First-principles data

InLiO (Cmmm), under -0.8% of biaxial strain in the (110) plane (on the ordered crystal's own axes); LDA; electronic density of states near the Fermi level (within about 0.4 eV): 0.153 states/eV per atom
Al5GaN6 (P3m1, no. 156), neutral gallium-site vacancy, 48-atom cell, from the pure elements; MACE-MPA-0 (machine-learned potential); formation enthalpy: 6.3 eV
MoSeS (C2/m); PET-OMat-S+D3(BJ) (machine-learned potential); V/N: 19 Å³ per atom
CoIn2Na3O6 (C2/m, no. 12), nitrogen replacing oxygen (6-fold site), 16.7% N; WC; total magnetization of the cell: 1 μ_B; largest local spin magnetic moment μ_spin: 0.568 μ_B